Simulation summary

| formula | space group | system | method | remark | formation energy [eV/atom] | experiment |
|---|---|---|---|---|---|---|
| Bi₂SbGaS₆ | R3m | - | DFT-LDA | doubtful: it includes the strain energy of another functional's geometry | -0.40 | - |
| lanthanum monogermanide (LaGe) | P6₃/mmc | started as wurtzite | PET-MAD-S 1.6 (machine-learned potential) | - | -0.47 | - |
| magnesium sesquicarbide (Mg₂C₃) | C2/m | - | rSCAN | - | 0.04 | Mg2C3 (Pnnm): formation enthalpy 79.5 kJ/mol (298 K) |
| VMo2O8 | P-3m1 | - | rev-vdW-DF2 | - | -2.18 | - |
| NaBaZnSb | F4̄3m | - | DFT-LDA | - | -0.45 | - |
| MgPd2Zn | Fm-3m | - | DFT (PBEsol) | - | -0.64 | - |
| InAl₃As₃Bi | Amm2 | - | HSE06 hybrid DFT | - | -0.40 | - |
| RbBaAs | P6̄2m | - | MS-B86bl | - | -0.63 | - |
| Hf3Ta2C3N2 | I4/mmm | - | N12 | - | -1.16 | - |
| Sc₇V₂Te₂ | Imm2 | - | optPBE-vdW | doubtful: it includes the strain energy of another functional's geometry | -0.27 | - |
| Hg₄MgSe₂Te₃ | R3m | - | GAM | - | -0.16 | - |
| Ni₆BBi₂ | Fm3̄m | - | rev-vdW-DF2 | - | 0.04 | - |